r2SCAN run on tantalum manganese aluminum carbide (Ta2Mn4Al3C3) (Cmcm) finished: max. atomic moment = 2.16 Bohr magnetons, spontaneous magnetization = 0.00 T, absolute DOS spin polarization at EF = 0.00 %, E(lowest non-FM order) − E(FM) = -48 meV per magnetic atom
r2SCAN+rVV10 run on CrZrSe3F (P3m1) (remark: the magnetic order is undecided) finished: max. atomic moment = 2.99 Bohr magnetons, spontaneous magnetization = 0.30 T, E(lowest non-FM order) − E(FM) = 0.0 meV per magnetic atom
r2SCAN run on intermetallic Y3MgSn2 (Pmmn) (remark: the magnetic order is undecided) finished: max. atomic moment = 0.19 Bohr magnetons, spontaneous magnetization = 0.05 T, absolute DOS spin polarization at EF = 27 %, E(lowest non-FM order) − E(FM) = 3 meV per magnetic atom
r2SCAN+rVV10 run on titanium nickel arsenide (Ti2Ni3As4) (Pm) (remark: the magnetic order is undecided) finished: max. atomic moment = 0.08 Bohr magnetons, spontaneous magnetization = 0.01 T, absolute DOS spin polarization at EF = 0.00 %, E(lowest non-FM order) − E(FM) = 0.0 meV per magnetic atom
r2SCAN+rVV10 run on barium ruthenium iodide (BaRuI6) (P-1) finished: max. atomic moment = 0.73 Bohr magnetons, spontaneous magnetization = 0.00 T, E(lowest non-FM order) − E(FM) = -12 meV per magnetic atom
r2SCAN+U+rVV10 run on nickel tungsten chloride (Ni2W3Cl14) (P-1) finished: max. atomic moment = 1.82 Bohr magnetons, spontaneous magnetization = 0.05 T, E(lowest non-FM order) − E(FM) = -118.4 meV per magnetic atom
PBEsol run on intermetallic Mn5Ga2 (I4/mmm) finished: max. atomic moment = 1.96 Bohr magnetons, spontaneous magnetization = 0.00 T, absolute DOS spin polarization at EF = 0.00 %; vs observed: Mn2.5Ga (alloy, D0_22, I4/mmm): saturation magnetisation 0.314 T (film, 300 K, on Cr (001))
r2SCAN run on indium tungsten nitride (InWN3) (R3m) (remark: the magnetic order is undecided) finished: max. atomic moment = 0.16 Bohr magnetons, spontaneous magnetization = 0.07 T, absolute DOS spin polarization at EF = 57 %, E(lowest non-FM order) − E(FM) = 2 meV per magnetic atom
r2SCAN+U run on Au2RuMoO6 (P-1) finished: max. atomic moment = 1.35 Bohr magnetons, spontaneous magnetization = 0.00 T, absolute DOS spin polarization at EF = 3 %, E(lowest non-FM order) − E(FM) = -170 meV per magnetic atom
r2SCAN run on Zr2C (P-3m1) finished: max. atomic moment = 0.08 Bohr magnetons, spontaneous magnetization = 0.00 T, absolute DOS spin polarization at EF = 0.00 %, E(lowest non-FM order) − E(FM) = -13.1 meV per magnetic atom
r2SCAN+U run on AlCr4SiS8 (P21) finished: max. atomic moment = 3.50 Bohr magnetons, spontaneous magnetization = 0.65 T, absolute DOS spin polarization at EF = 100 %, E(lowest non-FM order) − E(FM) = 18 meV per magnetic atom
r2SCAN+rVV10 run on Sn2VO3(BO3) (P-1) (remark: the magnetic order is undecided) finished: max. atomic moment = 1.60 Bohr magnetons, spontaneous magnetization = 0.19 T, E(lowest non-FM order) − E(FM) = 0.0 meV per magnetic atom
r2SCAN run on intermetallic ZrVZn (P4mm) finished: max. atomic moment = 1.56 Bohr magnetons, spontaneous magnetization = 0.00 T, absolute DOS spin polarization at EF = 0.00 %
r2SCAN+D4 run on cesium vanadium selenide (CsV3Se3) (P21/m) (remark: the magnetic order is undecided) finished: max. atomic moment = 1.68 Bohr magnetons, spontaneous magnetization = 0.15 T, absolute DOS spin polarization at EF = 26 %, E(lowest non-FM order) − E(FM) = -223 meV per magnetic atom
r2SCAN run on Mn3FeGe3 (P-6c2) finished: max. atomic moment = 3.43 Bohr magnetons, spontaneous magnetization = 0.00 T, absolute DOS spin polarization at EF = 0.00 %, E(lowest non-FM order) − E(FM) = -10 meV per magnetic atom
r2SCAN run on vanadium chromium germanide (VCrGe2) (P4mm) finished: max. atomic moment = 2.72 Bohr magnetons, spontaneous magnetization = 0.25 T, absolute DOS spin polarization at EF = 29 %